Simulation summary

At the ωB97X-D3(BJ) level, gaseous PtI4⁺ (doublet, rearranged, cation of: platinum tetraiodide) shows a ZPE correction of 0.075 eV, a lowest harmonic vibrational frequency of 36 cm-1 and a highest harmonic vibrational frequency of 256 cm-1.

At the HSE level, a H_i center in ζ-Nb2O5 (remark: a lower state may be missing; not checked against measurements) shows a PL band width W(300 K) for hole capture by the 0 state of 0.64 eV.

According to transition-state theory on ωB97M-V//r2SCAN+rVV10, the etch step (*O)(*Si)(*SiH)SiF + HF(g) → (*O)(*Si)SiF2 + *SiH2 (HF breaking the Si-Si dimer bond; O inserted in one of its back bonds) on Si(100)-(2×1) surface with every surface dimer terminated by one H per atom (1.18 nm² surface cell) (remark: r2SCAN+rVV10 missed its lab check on barriers) has a log10 of the reaction rate per free site (s⁻¹) from the gas at 1 Torr and 25 °C of -18.1, a log10 of the reaction rate per free site (s⁻¹) from the gas at 1 Torr and 250 °C of -9.0, a log10 of the reaction rate per free site (s⁻¹) from the gas at 1 Torr and 600 °C of -4.0, a common logarithm of the elementary-step rate constant in s⁻¹ at 25 °C, referenced to the adsorbed state of -14.2, a common logarithm of the elementary-step rate constant in s⁻¹ at 250 °C, referenced to the adsorbed state of -2.9 and a common logarithm of the elementary-step rate constant in s⁻¹ at 600 °C, referenced to the adsorbed state of 3.2.

At the r²SCAN level, Al2O3 [R-3c, no. 167] (corundum structure, (01-12)[01-1-1] shear, all other stress components relaxed) shows a ρv² of the slowest elastic wave under 24.5% shear strain of 53.0 GPa.

At the LAK level, δ-Ni2Al3 [P-3m1] (r2SCAN structure) shows a ballistic conductance per unit area across the (0001) plane of 0.402 ×10¹⁵ S/m², a ballistic conductance per unit area across the (10-10) plane of 0.554 ×10¹⁵ S/m², a ballistic conductance per unit area across the (11-20) plane of 0.550 ×10¹⁵ S/m² and a ballistic conductance per unit area across the (10-11) plane of 0.521 ×10¹⁵ S/m².

At the DLPNO-CCSD(T)/CBS//B3LYP-D4 plus ωB97M-V/SMD solvation level, SiF(SiH3)3 + NH3 → HF + Si(NH2)(SiH3)3 (in water) (undissociated species, c = 1 mol/L, pure H2O as implicit solvent only) (remark: checked against only a few measurements; the continuum hydrates HF too weakly) shows a Gibbs free energy of reaction at 25 °C of 64.6 kJ/mol.

According to transition-state theory on rev-vdW-DF2//r2SCAN+rVV10, the reaction PH3(g) → PH2* + H* (dissociative adsorption) at the two atoms of one dimer (bare Si and bare Si) on clean Si(001)-2×1 with a single Sb atom at the nearest non-bonded equivalent surface site (2.36 nm² surface cell) (remark: r2SCAN+rVV10 missed its lab check on barriers; the adsorbed state is at another site) has a log k (base 10, s⁻¹) referenced to the adsorbed state, T = 400 °C of 7.7, a log k (base 10, s⁻¹) referenced to the adsorbed state, T = 600 °C of 8.8, a log k (base 10, s⁻¹) referenced to the adsorbed state, T = 800 °C of 9.5 and a log k (base 10, s⁻¹) referenced to the adsorbed state, T = 1000 °C of 10.0.

According to transition-state theory on optB88-vdW//r2SCAN+rVV10, (cyclopentadienyl)tris(dimethylamido)zirconium adsorbed on OH-terminated amorphous HfO2 (6.7 OH nm⁻²) (1.19 nm² supercell) (remark: not checked against measurements; includes a rearrangement of the surface; one patch of a glass that a learned potential made) has an activation energy for molecular desorption from the Arrhenius equation at 250 °C of 1.63 eV, a 150 °C rate constant for desorption as the intact molecule, as log10(k/s⁻¹) of 2.9, a 250 °C rate constant for desorption as the intact molecule, as log10(k/s⁻¹) of 6.6, a 350 °C rate constant for desorption as the intact molecule, as log10(k/s⁻¹) of 9.2 and a 450 °C rate constant for desorption as the intact molecule, as log10(k/s⁻¹) of 11.0.

According to HSE06//r2SCAN+rVV10, an initially pristine (10-10) surface of β-Si3N4 in which 1.5 nitrogen atoms per nm² have each been exchanged for 3 Cl (1.32 nm² surface cell) (remark: a rebuilt layer, which a real surface needn't reach) has a valence band maximum of the slab's upper half relative to vacuum of -6.25 eV and a local LUMO energy in the slab's upper half (vacuum level as zero) of -2.30 eV.

At the HSE06 on r2SCAN geometries level, an O atom (bonded to 1 In, 1 Ga and 2 Zn at 1.87 to 2.09 Å) in underdense amorphous InGaZnO4 of density 5.24 g/cm³ (no defects, quench #6) (remark: such values missed their lab check; a learned potential made the glass) shows a C_Q(¹⁷O) of 3.41 MHz.

According to r2SCAN+rVV10, polar orthorhombic (Pca21) ZrO2 with Zn on 9.38% of the cation sites and compensating vacancies on 4.69% of the O sites (fully relaxed, single Zr29Zn3O61 SQS) (remark: not checked against measurements) has a tr(ε_∞)/3 of 4.91.

According to GGA-PBEsol, a C_O center in B1 MgO (net charge -2 e) has an isotropic on-site force constant of C of 21.6 eV/Å².

According to rev-vdW-DF2 on r2SCAN+rVV10 geometries, one Cl2 molecule in hydrogenated amorphous silicon carbide (SiC:H) with 42% H (modelled as Si40C44H60) (at one cell's lowest site, centred 2.17 Å from the nearest atom of the undisturbed glass, closest contact Cl to H 1.90 Å) (remark: not checked against measurements; the glass is a bond-switching model; for the intact gas, which may also react with the glass) has an energy of solution from the gas phase (negative if energetically favourable) of -0.25 eV.

According to DFT-LDA, wurtzite AlN with Mg on 16.7% of the cation sites and Ti on 16.7% of the cation sites (stress-free, one quasi-random Al32Mg8Ti8N48 cell) (remark: the same calculation in r2SCAN+rVV10 missed its lab check) has an electronic dielectric constant in the basal plane of 5.35 and a high-frequency dielectric constant parallel to the c axis of 5.73.

At the r2SCAN-D4/SMD//B3LYP-D4 level, the aqueous cleavage of the Si-N bond of Si(NHSiH3)3-NH2 (a cluster model of silicon nitride) by water (helped by NH3) (3 further explicit waters, etchant at 1 mol/L, associative path) (remark: this method missed its lab check; ωB97M-V's Si-N barriers are far below those from measured etch rates) shows a ΔG‡(25 °C, largest rise from reactants or any earlier minimum) of 55.7 kJ/mol and a decadic logarithm of the Eyring–Polanyi rate per bond in s⁻¹ at 25 °C with etchant at 1 mol dm⁻³ of 3.0.

According to LAK ΔSCF on r2SCAN geometries, an O atom (neighbours Zn at 1.93 Å (which has 4 O), Zn at 1.98 Å (4 O), Zn at 2.05 Å (5 O), In at 2.09 Å (6 O)) in amorphous In-Zn oxide (In:Zn = 1:3) (defect-free, quenched sample 1) (remark: not checked against measurements; a learned potential made the glass) has an E_B(O 1s) − ⟨E_B(O 1s, defect-free film)⟩ of 0.06 eV.

At the harmonic transition-state theory on RPBE//rev-vdW-DF2 level, breakdown of CCCCC already adsorbed on Al/Co-terminated CoAl(110) into CCC* and C2* (remark: the program warned about an electronic state) shows a log10 of the site-normalized backward rate constant in s⁻¹ at unit coverages, 300 °C of 2.1.

According to HSE, F on O's site in amorphous Ga-Zn oxide (Ga:Zn = 2:1) (at an O site originally bonded to Ga at 1.84 Å, Ga at 1.86 Å, Ga at 1.87 Å) (remark: a learned potential made the glass; not checked against measurements; one site in one model; the ion has left its site, so it's more like an interstitial near a neutral vacancy) has a (+1/-1) thermodynamic transition level below the conduction band edge of -0.05 eV.

According to r2SCAN+rVV10, the reaction O-H* + Hf(OiPr)4 → O-Hf(OiPr)3* + iPrOH (Hf(OiPr)4 = tetraisopropoxohafnium) on Cu2O(100) slab with 5.6 bridge-bonded OH per nm² (native Cu oxide model) (1.43 nm² supercell) (remark: crowded by its periodic images) has a d_TS(H–O) of the bond formed in the reaction of 1.21 Å, a d_TS(Hf–O) of the bond formed in the reaction of 2.20 Å, an O–H separation at the saddle point for the bond that breaks of 1.21 Å, a Hf–O separation at the saddle point for the bond that breaks of 2.12 Å, a lower bound for the imaginary normal-mode frequency of the first-order saddle point of 869 cm-1 and a zero-point energy correction to the transition-state energy relative to the separated reactants of -0.05 eV.

According to transition-state theory on optB88-vdW//r2SCAN+rVV10, the reaction Hf(NMe2)4 → HfC8H24N4(H2)* (in which the surface's O-H bond parts, with what it took from the surface in brackets; Hf(NMe2)4 = tetrakis(dimethylamido)hafnium) at a full inhibitor layer of (dimethylamino)trimethylsilane (bound by SiMe3(NMe2) + H* → SiC3H9* + C2H7N; 2.7 per nm²), less one molecule per cell, on amorphous WO3 with 4.1 OH per nm² (a model of tungsten's native oxide) (1.46 nm² cell, gas at 10 Pa) (remark: not checked against measurements; an unconfirmed saddle; one patch of a glass that a learned potential made; the product can fall back, so it assumes a further step that takes 1 s; with estimated vibrations) has a log10(net TOF / s⁻¹) at 150 °C, without competing reactions of -11.5, a log10(net TOF / s⁻¹) at 250 °C, without competing reactions of -12.9 and a log10(net TOF / s⁻¹) at 350 °C, without competing reactions of -13.8.

According to BEEF-vdW on rescaled rev-vdW-DF2 geometries, a single Br-for-W substitution in the uppermost atomic plane of W(110) (Br displaced from the lattice site after relaxation) (remark: the same calculation in rev-vdW-DF2 missed its lab check on pure metals) has a formation energy of substitutional Br on the W site relative to HBr(g) − 1/2 H2(g) and W(s) of -0.73 eV and a ΔE_seg (this site minus the equivalent site at 4.4 Å depth) of -5.98 eV.

According to r2SCAN on HSE06 geometries, As on O's site in monoclinic ZrO2 [P21/c] (charge 0, spin 1/2, on the O site with 3 Zr at a mean 2.09 Å, about C1 symmetry, nucleus: Zr with 6 O at 2.03 to 2.27 Å and 1 As at 2.83 Å, 2.83 Å from the atom with the most spin) (remark: this charge is never the stable one) has a ⁹¹Zr quadrupole coupling constant C_Q of -35.4 MHz and a ∫(ρ↑ − ρ↓) dV over the atom's Voronoi cell of 0.044 electrons.

According to r²SCAN, a Si vacancy close to the interface of a Si0.75Ge0.25 epilayer pseudomorphically strained to Si(001) (7.6 Å from interface 1 on the Si0.75Ge0.25 side, at a site with 1 Ge and 3 Si nearest neighbours) (remark: one site in one model; the same calculation in HSE06 missed its lab check) has a U_eff (q = +1) of 0.04 eV, a U_eff (q = 0) of 0.55 eV and a U_eff (q = -1) of 0.20 eV.

According to ωB97M-V/SMD//B3LYP-D4, the aqueous cleavage of the Si-F bond of Si(OSiH3)3-F (a cluster model of fluorinated SiO2) by water (associative pathway in pure water, 3 extra explicit H2O) (remark: this method missed its lab check) has an E_el(reactant complex) − E_el(separated reactants) of -32.6 kJ/mol, an electronic energy of the first saddle point (Si–O bond formation) measured from the separated reactants of -10.7 kJ/mol, an electronic energy of the first intermediate (adduct) relative to the separated reactants of -26.8 kJ/mol, an electronic energy of TS2 (3 H transfers) relative to the separated reactants of 7.9 kJ/mol, an E_elec rel. to isolated reactants (2nd intermediate, adduct) of -9.1 kJ/mol and a TS3 electronic energy (H transfer, vs. free reactants) of -3.4 kJ/mol.